DFT results

| Crystal | Symmetry | Case | Method | Result |
|---|---|---|---|---|
| Pb3ZnSSe3 | No. 38 | at a pressure of 2 GPa | HSE06 | calculated min. direct gap 0.687 eV |
| InAl5N6 | No. 156 | ε_biax = -3% in the (0001) plane | PET-MAD-S 1.6 (machine-learned potential) | E(ε) − E(0) 26.30 meV atom⁻¹; average in-plane normal stress (+ tensile, − compressive) -13.28 GPa |
| BaPtNiAl5 | Imm2 | - | BEEF-vdW | electronic density of states near the Fermi level (within about 0.2 eV) 0.336 states/eV per atom |
| CeAs5 | No. 11 | in the unit cell of CeP5 | HSE06 | calculated energy band gap 0.00 eV |
| Ni2BrCl3 | No. 1 | ordered, space group P1, 36% unlike pairs | B3LYP | calculated energy band gap 2.55 eV |
| RaMnTeO6 | No. 149 | at a pressure of 6 GPa | DD-r2SCANH | largest local spin magnetic moment μ_spin 2.923 Bohr magnetons |
| Sb6SeS5 | No. 1 | at a pressure of 0.5 GPa | HSE06+D3(BJ) | electronic density of states near the Fermi level (within about 0.4 eV) 0.057 states/eV per atom |
| Na3LiSe4 | Amm2 | - | PBEsol | calculated energy band gap 1.15 eV |